Computed values

- bixbyite In2O3, Mg-Ti pair (Mg_In–Ti_In), charge +1, spin 1/2, on the In site with 6 O at a mean 2.18 Å and the In site with 6 O at a mean 2.19 Å, about C1 symmetry, nucleus: In with 5 O at 2.10 to 2.20 Å, 2.63 Å from the atom with the most spin: PBEsol on HSE06 geometries (remark: a lower, rearranged state exists; the isotropic part lacks core polarization) Fermi contact hyperfine parameter a of ¹¹⁵In -79.8 MHz, ¹¹⁵In anisotropic HF coupling A_aniso (A∥ = A_iso + 2A_aniso) 1.43 MHz